With GGA-PBEsol, we obtain for anatase TiO2 ((001) film clamped to the lattice of SrVO3, space group I41/amd, the ideal anatase cell's axes a ≤ b) (remark: not checked against measurements) an a-axis lattice constant of 3.811 Å, a b lattice parameter of 3.811 Å, a unit-cell dimension c of 9.402 Å and a cell volume divided by the number of formula units of 34.13 Å3.

With DLPNO-CCSD(T)/CBS//B3LYP-D4 plus ωB97M-V/SMD solvation, we obtain for the aqueous cleavage of the Si-C bond of Si(OH)3-C2H5 (a cluster model of a low-k film, as made or after a plasma) by F⁻ (3 extra explicit H2O, [etchant] = 1 M, associative pathway) (remark: this method missed its lab check; the change with temperature is unreliable) a log10 k (Eyring, per bond, k in s⁻¹, 80 °C, 1 M etchant) of -14.3.

With rev-vdW-DF2, we obtain for In substituting for one Mo atom at a depth of 3.1 Å in Si-terminated tetragonal MoSi₂(112) (remark: this method missed its lab check on pure metals; metastable, as a structure with a displaced host atom lies lower) an In-on-Mo defect formation energy E_f (chemical potentials: gas-phase InH₃ − 3/2 H₂ for In, elemental solid for Mo) of 1.79 eV and a seg. energy (ref. like site at depth 5.0 Å, negative favors this site) of -0.59 eV.

Calculations on an O atom (neighbours Ga at 1.94 Å (which has 4 O), In at 2.07 Å (5 O), In at 2.24 Å (5 O), In at 2.39 Å (6 O); 2.27 Å from the defect) at an O vacancy holding one H (charge +1; as H on metal; the missing O was bonded to 2 In and 1 Ga; nearest metals Ga at 1.6 Å, In at 2.2 Å, In at 2.6 Å, In at 3.2 Å and In at 3.6 Å) in In-Ga-Zn oxide (amorphous, 3:1:1 metal atomic ratio) with LAK on r²SCAN geometries (remark: such values missed their lab check; a learned potential made the glass) yield a ¹⁷O quadrupolar coupling constant C_Q of 2.31 MHz and a quadrupolar asymmetry of 0.54.

With ωB97M-V/SMD//B3LYP-D4, we obtain for the aqueous cleavage of the Si-N bond of Si(NH2)2-NH in the ring Si(NH2)2NH(SiH2NH) (a cluster model of silicon nitride) by HF (3 further explicit waters, etchant at 1 mol/L, associative path) (remark: this method missed its lab check; the change with temperature is unreliable; probably overstates the barrier, as another protonated group would leave first; ωB97M-V's Si-N barriers are far below those from measured etch rates) a Gibbs free energy barrier at 80 °C (largest rise from the reactants or any preceding minimum) of 21.4 kJ mol⁻¹ and a log10 k (Eyring, per bond, k in s⁻¹, 80 °C, 1 M etchant) of 9.7.

With DFT-LDA, we obtain for Cd-doped polar orthorhombic Hf₀.₅Zr₀.₅O₂ (Pca2₁) with Cd on 6.25% of cation sites and charge-compensating vacancies on 3.12% of O sites (unstressed, a single quasi-random Hf₁₅Zr₁₅Cd₂O₆₂ supercell, uniform P reversal in which polar and spacer layers trade places) (remark: the same calculation in r2SCAN+rVV10 missed its lab check; real films switch at far lower fields) an intrinsic switching field from the maximum slope of the energy path, forward of 9.4 MV/cm and an intrinsic switching field from the maximum slope of the energy path, backward of 5.3 MV/cm.

Calculations on the reaction Hf(NMe2)4 → C8H23HfN4* + H* (by C-H scission; Hf(NMe2)4 = tetrakis(dimethylamido)hafnium) at a full inhibitor layer of diethyl sulfide (bound by Et2S → C2H5S* + C2H5*; 2.5 per nm²) on Ru (0001), bare (1.57 nm² periodic slab model) with r²SCAN+rVV10 (remark: the inhibitors move aside, over an unknown barrier) yield a q_Bader of the reacting Ru atom at the transition state of 0.09 e, a q_Bader of the reacting C atom at the transition state of 0.23 e and a q_Bader of the reacting H atom at the transition state of -0.06 e.

With ωB97M-V//ωB97X-D3(BJ), we obtain for bond cleavage in gaseous MoF₂Cl⁻ yielding MoFCl⁻ and a neutral F atom (remark: not checked against measurements) a dissociation energy at 0 K of 5.18 eV.

With transition-state theory on HSE06-D3(BJ)//r²SCAN+rVV10, we obtain for the reaction [CHO2]* + HfCp(NMe2)3 → NMe2* + [CHO2]Hf(C5H5)(NMe2)2 (HfCp(NMe2)3 = (cyclopentadienyl)tris(dimethylamido)hafnium) at a full inhibitor layer of HCOOH (bound by HCOOH + OH* → CHO2* + H2O; 4.1 per nm²), less one molecule per cell, on a-SiO₂ (4.1 OH/nm²) (10 Pa gas pressure, 1.45 nm² cell) (remark: not checked against measurements; from a constrained structure, not a true saddle; one patch of a glass that a learned potential made; the separated products may be too high; the slab has a lower form; with estimated vibrations) a log10(net TOF / s⁻¹) at 150 °C, without competing reactions of -4.7, a log10(net TOF / s⁻¹) at 250 °C, without competing reactions of -4.8 and a log10(net TOF / s⁻¹) at 350 °C, without competing reactions of -4.8.

With r²SCAN+rVV10, we obtain for the reaction WCl5 → WCl4* + Cl* on a-HfO₂ (6.7 OH/nm²) (1.19 nm² periodic slab model) (remark: this method missed its lab check on barriers; a higher saddle may lie on the way; one patch of a glass that a learned potential made; other bonds change too) a transition-state energy relative to the separated reactants of -2.67 eV.

Calculations on the gas-phase reaction TaF4(OEt) → TaHF4 + MeCHO with CCSD(T)//PBE0-D3(BJ) (remark: not checked against measurements; the saddle lies below the separated products) yield an enthalpy of activation at 298 K (one step) of 192.3 kJ mol⁻¹.

Calculations on the reaction 2 RuCl4(g) + 17/3 SiH3N(CH3)2(g) → Ru2Si3(s) + 8/3 SiHCl3(g) + 17/3 CH3NCH2(g) + 10 H2(g) with ωB97M(2) with measured sublimation enthalpies and rev-vdW-DF2's formation energy of the solid (remark: the same calculation in ωB97M-V missed its lab check) yield a ΔH_r at 298 K of -7.16 eV.

With r²SCAN, we obtain for a freestanding nanowire (growth direction [110], diameter 0.81 nm) of Rh in Fm3̄m (10 atoms per unit cell) (remark: magnetic here, unlike the bulk, perhaps spuriously) a mean change in bond length after relaxation, relative to the as-cut structure of -1.5 % and a largest center-to-center distance between atoms across the nanowire of 6.8 Å.

Calculations on an intermediate of the gas-phase ligand exchange TaI5 + AlH3 → TaHI4 + AlH2I (singlet, with both the old and the new bonds) with ωB97M-V//ωB97X-D3(BJ) (remark: not checked against measurements) yield a ΔH_298 with respect to the isolated reactants of -134.8 kJ mol⁻¹.

With r²SCAN, we obtain for a Ga atom (bonded to 4 O; 3.19 Å from the defect) at an O vacancy holding one H (charge -1; as H on metal; the missing O was bonded to 2 In and 1 Zn; nearest metals Zn at 1.8 Å, In at 2.3 Å, In at 2.3 Å, Ga at 3.2 Å and Ga at 3.7 Å) in low-density non-crystalline InGaZnO₄ (mass density 4.75 g/cm³) (remark: not checked against measurements; a learned potential made the glass; metals trap two of the electrons, and in HSE06 such forms are almost never as stable as charge +1; without the cell's charged background, about 0.2 eV higher per unit of positive charge; with the core hole its sign may differ) an initial-state chemical shift of the Ga 1s binding energy from its mean in the defect-free film of 0.20 eV and an initial-state contribution to the Ga 1s binding energy shift, referenced to the same atom with no defect present of -0.13 eV.

With transition-state theory on r²SCAN+rVV10, we obtain for the reaction O-H* + HfCl4 → O-HfCl3* + HCl on Cu₂O(100) slab with 5.6 bridge-bonded OH per nm² (native Cu oxide model) (10 Pa gas pressure, 1.43 nm² cell) (remark: this method missed its lab check on sticking probabilities; with estimated vibrations) an Arrhenius activation energy referenced to the adsorbed state at 250 °C of 0.83 eV, a base-10 logarithm of the Arrhenius A factor for reaction from the adsorbed precursor state in s⁻¹ at 250 °C of 13.2, a log10 of the rate constant from the adsorbed state in s⁻¹ at 250 °C of 5.2, a log10 k_r (reverse reaction, k_r in s⁻¹) at 250 °C of 12.5 and a log10 of the fraction of impinging molecules that react at 250 °C of 0.0.

With RPBE//r²SCAN+rVV10, we obtain for the removal of one surface atom as GeCl(g) on Si₀.₅Ge₀.₅(100)-(2×1), initially with one H on each dimer atom, in which 6.5 H per nm² have been swapped for Cl (in-plane supercell area: 1.23 nm2) (remark: not checked against measurements; an upper bound; one random arrangement of the alloy) a minimum removal energy over the sites sampled, any ligands coming from the surface of 3.71 eV.

Calculations on V_OH defect (one H inside an O vacancy) in a-In-Ga-Zn-O with In:Ga:Zn = 2:1:1 (sample size 24 (sites that can act as electron traps), Fermi level at E_C) with HISS (remark: a learned potential made the glass; not checked against measurements) yield a site fraction with stable q = +1 of 100 %.

With optB88-vdW//rev-vdW-DF2, we obtain for the decomposition of adsorbed MoO(acac) to adsorbed Mo(acac) and an adsorbed O atom on Mo(110) (acac: acetylacetonate) (remark: this method puts whole depositions too far uphill) a reaction energy with each species adsorbed separately of 0.24 eV.

Calculations on Al-doped polar orthorhombic Hf₀.₅Zr₀.₅O₂ (Pca2₁) with Al on 6.25% of cation sites and charge-compensating vacancies on 1.56% of O sites (film orientation (111), -2% biaxial strain, Hf₁₅Zr₁₅Al₂O₆₃ simulation cell, one quasi-random structure) with r²SCAN+rVV10 (remark: not checked against measurements; the polar phase is strongly distorted; linear only in small fields) yield a mean static relative permittivity at constant strain of 31.4, a κ along the surface normal of the film (static, fixed strain) of 26.1, a static relative permittivity ε_r along the long axis a at constant strain of 19.6, a strain-clamped static dielectric constant ε_bb of 34.3 and a static dielectric constant along the polar c axis at fixed strain of 40.1.

With rev-vdW-DF2, we obtain for gaseous GaC7ClH18N2, the monomer of Ga2(C7H17N2)2Cl2H2 (C7H17N2 has SMILES CN(C)CC(C)(C)C[NH-]) (from the crystal with space group P21/c, 2 formula units per primitive cell) a dipole moment of 4.76 D.

With HSE06 ΔSCF on r²SCAN geometries, we obtain for an Al–vacancy defect pair (Al_Si–V_N) in β-Si₃N₄ (charge +2, on the N site with 3 Si at 1.73 Å, atom: N with 2 Si at 1.72 Å and 1 Al at 1.76 Å, 1.8 Å from the defect) (remark: such values missed their lab check) a N 1s XPS chemical shift vs. the equivalent site in the defect-free crystal of 0.51 eV and a N 1s core-level binding energy shift relative to the average over N sites in the perfect crystal of 0.61 eV.

With rev-vdW-DF2//r²SCAN+rVV10, we obtain for the reaction Ga(CH3)3(g) + H* → Ga(CH3)2* + CH4(g) (exchange with a surface group; the molecule's C atom bonds to the surface group's H atom, and the rest of the molecule stays on the surface) at a surface N adatom on H-passivated AlN(0001) (2×2) surface with N adatoms (1.00 nm² simulation cell) (remark: not checked against measurements; a higher saddle may lie on the way) an energy barrier measured from the adsorbed state of 1.48 eV, a transition-state energy relative to the separated reactants of 0.59 eV and a reverse activation energy from the adsorbed products of 1.69 eV.

With rev-vdW-DF2//r²SCAN+rVV10, we obtain for MeSH adsorbed on hydroxylated monoclinic ZrO2(-111), with 4.5 bridging OH per nm² (coverage 0.75 per nm², reacted: split into CH3S (on Zr) and H (on O), 1 S-H bond opened) (remark: not checked against measurements; other products may be lower) an energy of reactive adsorption from the gas phase, negative for exothermic adsorption of -0.90 eV.

Calculations on an Au–F defect pair (Au_Si–Fᵢ) in Si (charge -1, spin 1/2, about Cs symmetry, nucleus: Si with 4 Si at 2.36 Å, 3.8 Å from the atom with the most spin, mean of 2 alike) with DD-PBE0 on HSE06 geometries (remark: sensitive to the k-mesh; rough, as it's sensitive to the k-mesh; the isotropic part lacks core polarization) yield a Si-29 contact hyperfine constant of -16.5 MHz and a b(²⁹Si) (A∥ = a + 2b) of -2.23 MHz.

With RPBE//rev-vdW-DF2, we obtain for the reaction hfac* → CHC(CF3)O* + CF3CO* on Ir(111) (hfac: hexafluoroacetylacetonate) an intrinsic activation energy of the surface step, from the adsorbed reactant of 0.10 eV.

With TASK on r²SCAN+rVV10 geometries, we obtain for an orthorhombic (Pca2_1) Hf₀.₅Zr₀.₅O₂(111) ferroelectric capacitor with Ru(0001) electrodes at zero bias (6 cation planes thick, ordered alloy, hcp Ru strained to fit the film, abrupt single-domain model, polarization counted from cubic fluorite, with Nb in place of all the outermost cations and 1/2 O added for each outermost cation at its top interface, polarized toward the top interface) (remark: not checked against measurements; the film became distorted at an interface) a normal component of the electric field within the film (negative if directed against the polarisation) of -0.8 MV/cm.

Calculations on the gas-phase electron-impact dissociative ionization e + HfHF₃ → HfF₃⁺ + H + 2e with PBE0-D3(BJ)//ωB97X-D3(BJ) (remark: not checked against measurements) yield a thermodynamic energy threshold E_thr at 0 K of 11.31 eV.

With transition-state theory on r²SCAN+rVV10, we obtain for a single Cu adatom at an Ta-substituted A-type step of Cu(111), with every second edge atom replaced by Ta (remark: this method missed its lab check on barriers; the added element's arrangement is assumed; only a scale, as the barrier is under 3 kT) a terrace hopping rate per path at 25 °C of 1.4e+11 s⁻¹, a terrace hopping rate per path at 100 °C of 2.4e+11 s⁻¹, a terrace hopping rate per path at 250 °C of 4.4e+11 s⁻¹ and a terrace hopping rate per path at 400 °C of 6.1e+11 s⁻¹.

With r²SCAN+rVV10, we obtain for W_4 on TiN(111) whose next N layer is fully replaced by O (not reacted with the substrate) (remark: this method missed its lab check; an idealized termination) an energy of the heaped or upright form less the flat-lying form of 0.54 eV.

With optB88-vdW//rev-vdW-DF2, we obtain for the decomposition of CHNH* into CH* + NH* on the Si-terminated (021) facet of TiSi₂ in the C49 structure (cell axes a < c < b) (remark: the same calculation in rev-vdW-DF2 missed its lab check) an intrinsic activation energy of the surface step, from the adsorbed reactant of 0.64 eV.

With rev-vdW-DF2//r²SCAN+rVV10, we obtain for NH₂ on hydroxylated wurtzite-phase ZnO(0001) carrying 5.6 μ-OH groups per nm² (associative (non-dissociative) adsorption at 0.92 nm⁻²) (remark: not checked against measurements; the gap nearly closes, so it's sensitive to the cell and method; the slab has an unscreened polarization field) an adsorption energy (negative if bound) of -1.10 eV.